Computed values

monoclinic HfO2, complex formed by H in an interstitial position and a substitutional W impurity at the Hf site
functional: HSE06
remark: some electrons of W_Hf–H_i(-2) may be the host's own
net spin moment (charge -2): 1 μB